compound & space group & system & functional & remark & specific surface energy [J/m^2] \\
\hline
Al1 Au1 Ta2 (1 1 0) & P4mm, No. 99 & 6.0 Å film & hybrid DFT (HSE06) & doubtful: it includes the strain energy of another functional's geometry & 2.1 \\